Simulation summary

AlB2-type VB2 (P6/mmm), r2SCAN structure by LAK => product ρλ of resistivity and mean free path (constant mean free path, along a) 7.87 ×10⁻¹⁶ Ω m², product ρλ of resistivity and mean free path (constant mean free path, along c) 6.11 ×10⁻¹⁶ Ω m², product ρλ of resistivity and mean free path (constant mean free path, from the conductivity's mean over directions) 7.18 ×10⁻¹⁶ Ω m²
CaAuSn (Imm2), r2SCAN structure, axes a < b < c by LAK => product ρλ of resistivity and mean free path (constant mean free path, along a) 32.8 ×10⁻¹⁶ Ω m², product ρλ of resistivity and mean free path (constant mean free path, along b) 17.3 ×10⁻¹⁶ Ω m², product ρλ of resistivity and mean free path (constant mean free path, along c) 40.8 ×10⁻¹⁶ Ω m², product ρλ of resistivity and mean free path (constant mean free path, from the conductivity's mean over directions) 26.6 ×10⁻¹⁶ Ω m²
LaNi2In (Pmma), r2SCAN structure, axes b < a < c by DFT-HSE06 => product ρλ of resistivity and mean free path (constant mean free path, along a) 18.1 ×10⁻¹⁶ Ω m², product ρλ of resistivity and mean free path (constant mean free path, along b) 15.2 ×10⁻¹⁶ Ω m², product ρλ of resistivity and mean free path (constant mean free path, along c) 21.5 ×10⁻¹⁶ Ω m², product ρλ of resistivity and mean free path (constant mean free path, from the conductivity's mean over directions) 17.9 ×10⁻¹⁶ Ω m²
LuNi2Si2 (I4/mmm) by DFT-PBEsol (remark: not checked against measurements) => product ρλ of resistivity and mean free path (constant mean free path, along a) 11.3 ×10⁻¹⁶ Ω m², product ρλ of resistivity and mean free path (constant mean free path, along c) 7.19 ×10⁻¹⁶ Ω m², product ρλ of resistivity and mean free path (constant mean free path, averaged over directions) 9.50 ×10⁻¹⁶ Ω m²
BaPtSi (P213), r2SCAN structure by LAK => product ρλ of resistivity and mean free path (constant mean free path) 42.9 ×10⁻¹⁶ Ω m²
NbRh (Pmma) by r²SCAN with spin–orbit coupling (remark: not checked against measurements; the lattice has imaginary phonons at 295 K in one or more functionals) => product ρλ of resistivity and mean free path (constant mean free path, along a) 12.0 ×10⁻¹⁶ Ω m², product ρλ of resistivity and mean free path (constant mean free path, along b) 6.67 ×10⁻¹⁶ Ω m², product ρλ of resistivity and mean free path (constant mean free path, along c) 7.59 ×10⁻¹⁶ Ω m², product ρλ of resistivity and mean free path (constant mean free path, averaged over directions) 8.22 ×10⁻¹⁶ Ω m²
L12 PdCu3 (Pm-3m) by r²SCAN with spin–orbit coupling (remark: not checked against measurements) => product ρλ of resistivity and mean free path (constant mean free path) 8.29 ×10⁻¹⁶ Ω m²
A15 Nb3In, r2SCAN structure by DFT-r2SCAN (remark: the lattice has imaginary phonons at 295 K in one or more functionals) => product ρλ of resistivity and mean free path (constant mean free path) 8.67 ×10⁻¹⁶ Ω m²